Q: What does vdW-DF-cx give for Sn3Si7 (I-4m2) (-1.5% uniaxial strain along [110]) (remark: doubtful: the average over energy may be far from the value at the Fermi level itself, and can even change the other way)?
A: The average DOS within approximately ±0.2 eV of the Fermi level is 0.136 states/eV per atom.

Task: estimate the AM05 result for CdMg₂S₂Se₂Zn (Amm2).
Answer: harmonic average of the effective mass of holes over crystal directions 0.455 m0 and alloy formation enthalpy from the Amm2 parent compounds Mg₂CdZnSe₄ and Mg₂CdZnS₄ 7.821 meV/atom

Q: What does HSE06 give for AlAs₄GaInV (Pm) (uniaxial strain ε = +1.6% along [100])?
A: The theoretical electronic band gap is 1.1 eV.

Q: What does GGA-PBEsol give for Al₅In₃ (Amm2)?
A: The formation energy is 0.2 eV atom⁻¹.

Q: What does MACE-MPA-0 (machine-learned potential) give for Co₇Cu (Fm-3m) (remark: without LO-TO splitting)?
A: The highest-frequency Γ mode without LO–TO splitting is 263 1/cm.

Q: What does SevenNet-l3i5 (machine-learned potential) give for BaLiN (I4mm)?
A: The formation energy is 0.1 eV atom⁻¹.

Q: What does GGA-PBEsol give for RbSrSb (P4/nmm) (remark: without LO-TO splitting)?
A: The highest-frequency Γ mode without LO–TO splitting is 138 1/cm.

Task: estimate the GGA-PBEsol result for AsB₂In₂Sb₃ (P-4m2).
Answer: average DOS within approximately ±0.2 eV of the Fermi level 0.124 states/eV per atom, G_H 28.08 GPa, Hill-averaged Young's modulus 74.07 GPa, C11 97.59 GPa, C12 55.12 GPa and C13 49.95 GPa